Computed values

| Compound | Space group | Case | Method | Remark | Photodiode electron mobility μn [cm² V⁻¹ s⁻¹] | Mobility μp of holes in the photodiode material [cm² V⁻¹ s⁻¹] |
|---|---|---|---|---|---|---|
| monoclinic ScSbS₃ | P2₁/m | - | AMSET (on r2SCAN's bands) | - | 27.2 | 47.1 |
| tetragonal Sr₄CaO₅ | I4/m | wavelength: 193, thickness: 2000, diameter: 50, bias: 3, gap: HSE06, bands: semilocal | AMSET (on r2SCAN's bands) | - | 37.7 | 6.0 |
| triclinic AgBiP₂S₆ | P1̄ | - | AMSET (on r2SCAN's bands) | - | 15.7 | 2.5 |
| tetragonal AgZn₂InTe₄ | I4̄2m | - | AMSET (on HSE06's bands) | - | 817.5 | 96.4 |
| orthorhombic BaAg₄Te₃ | Cmcm | wavelength: 850, thickness: 1500, diameter: 30, bias: 3, gap: HSE06, bands: hse06, electron mobility: 250, hole mobility: 35 | a device simulation on DFT inputs | with an input set by hand | 250.0 | 35.0 |
| tetragonal Cd₄TeS₃ | I4̄2m | wavelength: 608, thickness: 2500, diameter: 30, bias: 5, gap: HSE06, bands: semilocal | AMSET (on r2SCAN's bands) | - | 353.7 | 21.0 |
| orthorhombic NaSi₂N₃ | Cmc2₁ | - | AMSET (on HSE06's bands) | - | 264.2 | 26.2 |
| CaSnO3 | Pnma | - | AMSET (on r2SCAN's bands) | - | 70.0 | 3.3 |
| tetragonal TlGaTe₂ | I4/mcm | - | AMSET (on r2SCAN's bands) | - | 32.4 | 23.1 |
| scheelite-type HfGeO₄ | - | - | AMSET (on HSE06's bands) | - | 45.0 | 8.4 |
| tetragonal BaCu₂O₂ | I4₁/amd | - | AMSET (on r2SCAN's bands) | - | 32.1 | 4.0 |
| orthorhombic Ca₃AlSb₃ | Pnma | - | AMSET (on r2SCAN's bands) | - | 92.2 | 96.1 |
| alpha-quartz-type GaAsO₄ | P3₁21 | wavelength: 193, thickness: 1000, diameter: 30, bias: 2, gap: G0W0, bands: semilocal | AMSET (on r2SCAN's bands) | - | 49.7 | 1.2 |
| stannite-type Cu₂ZnSiTe₄ | - | - | AMSET (on r2SCAN's bands) | - | 597.1 | 290.7 |
| Li8SiO6 | P63cm | - | AMSET (on r2SCAN's bands) | - | 69.9 | 2.4 |
| trigonal MgZn₄O₅ | P3m1 | wavelength: 443, thickness: 2000, diameter: 50, bias: 3, gap: HSE06, bands: semilocal | AMSET (on r2SCAN's bands) | - | 181.3 | 12.4 |